Q: What does r2SCAN+rVV10 give for acetone adsorbed on dried amorphous SiO2, with strained, exposed Si and 1.4 free OH per nm² (coverage 0.69 per nm², intact) (remark: one small patch, and a learned potential made the glass; the surface is metastable, as it has a lower form; at best metastable, as a reacted form is lower in r2SCAN+rVV10)?
A: The deformation energy of the surface is 0.98 eV, the deformation energy of the adsorbate is 0.12 eV, the interaction energy of the deformed adsorbate and surface is -2.53 eV and the nonlocal dispersion term of the adsorption energy is -0.24 eV.